First-principles data

According to DFT (PBEsol), Ag2 Al1 Pd2 [I4/mmm] has a formation energy of -0.49 eV/atom. According to mBEEF, Ag1 Cu2 Ir1 [Pmm2] has a formation energy of 0.29 eV/atom. According to r2SCAN meta-GGA, K3Zn2F7 [I4/mmm] has a formation energy of -2.86 eV/atom. According to RPA@r2SCAN, Na₂Ti₂O₅ (sodium dititanate) [C2/m] has a formation energy of -2.79 eV/atom. Experiment gives Na2Ti2O5 (phase not stated) a formation enthalpy of -2539.7 kJ/mol (298 K). According to PET-OMAD-S (machine-learned potential), Ag1 H6 Rh1 Sr1 [F4̄3m] has a formation energy of -0.34 eV/atom. At the HSE06 hybrid DFT level, Mg3Ti4Al [P4/mmm] shows a formation energy of 0.13 eV/atom. At the r2SCAN meta-GGA level, CdMn2SnO6 [R3] shows a formation energy of -1.83 eV/atom. At the DFT (PBEsol) level, ScRuZn2 [I4/mmm] shows a formation energy of -0.40 eV/atom.